Formula; Symmetry; System; Functional; Remark; Result
a Ga dangling bond (backed by three N) near the interface of SiO2 on the polar faces of Al0.25Ga0.75N; -; 0.6 Å into the Al0.25Ga0.75N from interface 1, the metal face, (0001), of Al0.25Ga0.75N against SiO2, total charge 0, reaction: among the atoms of Ga• + HF, a step that breaks F-H and forms Al-F and O-H; r²SCAN+rVV10; "one path at one site in one model; an end point may not be fully relaxed; the path dips below its end; not checked against measurements"; reaction energy -1.07 eV
wurtzite GaN; P63mc; interstitial Ag, charge +2, spin 1/2, about Cs symmetry, nucleus: Ag with 5 N at 2.07 to 2.45 Å and 5 Ga at 2.35 to 2.57 Å, part of the defect, 2.07 Å from the atom with the most spin; hybrid DFT (HSE06); "transition-metal guests' couplings missed their lab check; the orbital term is left out, and may be large"; "smallest-magnitude principal value of the ¹⁰⁷Ag hyperfine tensor -9.12 MHz; intermediate-magnitude principal value of the ¹⁰⁷Ag hyperfine tensor -10.4 MHz; principal ¹⁰⁷Ag hyperfine coupling constant of largest magnitude -58.4 MHz; core-polarisation contribution to the isotropic ¹⁰⁷Ag hyperfine constant 3.46 MHz"
C* on Al/Ru-terminated RuAl(110); -; -; rev-vdW-DF2; this method missed its lab check; formation energy ΔEf with respect to gaseous CH₄ and H₂ 1.25 eV
hydroxylated wurtzite ZnO(101̄0) with 3.0 singly coordinated (terminal) OH, 3.0 bridging OH and 3.0 H₂O per nm²; -; reaction O-H* + SiCl4 → O-SiCl3* + HCl (first ligand exchange), 1.34 nm² slab cell; HSE06-D3(BJ)//r²SCAN+rVV10; "r2SCAN+rVV10 missed its lab check on barriers; a barrierless path may exist; a higher saddle may lie on the way; a lower path may exist; the saddle covers only part of the step"; "transition-state energy relative to an intermediate 1.93 eV; ETS − E(separated reactants) 0.34 eV; Ea,rev (from an intermediate) 1.43 eV"
amorphous In-Zn-O with In:Zn = 5:1; -; "In atom (bonded to 6 O; 3.80 Å from the defect) at an O vacancy with one H 2.3 Å away (charge -1; as H on metal; the missing O was bonded to 1 In and 2 Zn; the metals nearest to the vacant site are Zn at 1.5 Å, Zn at 1.6 Å, In at 1.8 Å, In at 3.0 Å and In at 3.7 Å)"; DFT (r2SCAN); "such values missed their lab check, which had only other elements; a learned potential made the glass; it may ionize in a larger cell; metals trap two of the electrons, and in HSE06 such forms are almost never as stable as charge +1; the sign means little, as η is near 1"; "¹¹⁵In quadrupolar coupling constant C_Q -236 MHz; EFG asymmetry parameter η 0.92"
IrO₂; P4₂/mnm, No. 136; (101) facet, rutile structure, 15.5 Å thick slab, O-terminated on both sides, relaxed in a (1×1) surface cell, cleaved between atomic planes 0.99 Å apart, topmost O atom; DFT (r2SCAN); -; "outward displacement from the ideal bulk position -0.06 Å; magnitude of the lateral shift from the unrelaxed bulk position 0.04 Å; partial charge from Bader analysis -0.83 e; shortest O-Ir interatomic distance 1.876 Å"
amorphous Ga-Zn-O (Ga:Zn = 1:1) containing one interstitial O₂ molecule; -; mean over sites beside voids; DD-PBE0; "a learned potential made the glass; not checked against measurements, and a related check on crystals missed"; "charge-state transition level (0/2-) under the CBM 1.47 eV; charge-state transition level (0/-) under the CBM 1.50 eV; charge-state transition level (-/2-) under the CBM 1.44 eV"
hafnon (HfO₄Si); -; La–Ti defect pair (La_{Hf}–Ti_{Hf}), charge +1, spin 1, about C1 symmetry, nucleus: O with 1 Si at 1.64 Å and 1 Hf at 2.07 Å, with the most spin; PBEsol on HSE06 geometries; -; "isotropic ¹⁷O HFCC -17.3 MHz; axial component of the ¹⁷O hyperfine tensor, (A∥ − A_iso)/2 -38.1 MHz; e²qQ/h for ¹⁷O -6.73 MHz; net spin within the atom's Voronoi cell 0.475 electrons"